## orthorhombic Hf₂ZrTi₃In₂ (Fmmm)
BEEF-vdW results
formation energy per atom: -0.09 eV/atom

## Cd4ZnSe2Te3 (R3m)
optPBE-vdW results
remark: doubtful: it includes the strain energy of another functional's geometry
formation energy per atom: -0.49 eV/atom

## Sc2PdCu2 (I4/mmm)
PBEsol results
formation energy per atom: -0.50 eV/atom

## tetragonal Ir₄Ni₅ (I4/mmm)
HSE06 results
formation energy per atom: 0.15 eV/atom

## orthorhombic AuCu₄Mg₂Zn₂ (Imm2)
r2SCAN results
formation energy per atom: -0.12 eV/atom

## trigonal Ba₃Sr₂In₄ (P3̄m1)
HSE06 results
remark: doubtful: it includes the strain energy of another functional's geometry
formation energy per atom: -0.40 eV/atom

## Au8In (C2/m)
PBEsol results
formation energy per atom: -0.06 eV/atom

## Zr2FeSi2 (P4/mbm)
LDA results
remark: doubtful: it includes the strain energy of another functional's geometry
formation energy per atom: -0.83 eV/atom